Computed values

* copper indium selenophosphate (CuInP2Se6) in P-31c: r²SCAN+rVV10 average atomic basin volume of copper from Bader analysis 13.2 Å3, average atomic basin volume of indium from Bader analysis 16.9 Å3, average atomic basin volume of phosphorus from Bader analysis 15.0 Å3, average atomic basin volume of selenium from Bader analysis 29.0 Å3